First-principles data

[HISS] Cl on S's site near the interface of amorphous HfO2 on monolayer MoS2, 1.3 Å into the monolayer MoS2 from interface 1 (remark: one site in one model; includes a wider rearrangement of the stack; a broken-symmetry spin state; its depth differs with its charge; the same calculation in HSE06 missed its lab check): transition level above valence band of monolayer MoS2 (+1/-2) = 1.68 eV, transition level above valence band of monolayer MoS2 (0/-2) = 1.75 eV, transition level above valence band of monolayer MoS2 (-2/-3) = 1.92 eV